r2SCAN meta-GGA predicts that Si3C (space group P-4m2) has a θD from the mean sound velocity of 798.9 K.